Computed values

Formula; Symmetry; Case; Method; Remark; Result
triclinic HfZrSSe2Te; P1; -; HSE06+D3(BJ); -; volume per atom 24.6 A^3/atom
tetragonal SrCo2Ge2; I4/mmm; -; PBEsol+SOC; -; electronic density of states near the Fermi level (within about 0.2 eV) 0.500 states/eV per atom
tetragonal Li2BeGeSe4; I-4; -; r2SCAN; -; static dielectric constant κ 7.9
tetragonal MgGa2SiN4; I-42m; +1.5% biaxial strain in the (001) plane; r2SCAN0; -; computed minimum direct band gap 5.223 eV
rhombohedral GeBi2S4; R-3m; -; DD-RSH-CAM; -; computed minimum direct band gap 1.048 eV
rhombohedral In2Al5As4P3; R3m; -; SCAN+rVV10; doubtful: it includes the strain energy of another functional's geometry; formation energy from the elements -0.52 eV per atom
orthorhombic Ag2CdPbS2Se2; Fmm2; -; LDA; -; electronic density of states near the Fermi level (within about 0.2 eV) 0.183 states/eV per atom
hexagonal Mo3As2P; P-62c; -; SCAN+rVV10; -; "electronic density of states near the Fermi level (within about 0.4 eV) 0.399 states/eV per atom; E_mix (ref. MoP and MoAs, both P-6m2) 17.40 meV atom⁻¹"